DFT results

ZnCs4As2 in R-3m, neutral Cs vacancy defect (4-fold site), 28-site supercell, all Δμ = 0 relative to the elemental phases / DFT (LDA) (remark: doubtful: it includes the strain energy of another functional's geometry) / ΔEf 1.70 eV
Ga5As2Sb3 (1 0 0) in I-4m2, 8.4 Å slab / HSEsol / conduction band minimum below the vacuum level 3.86 eV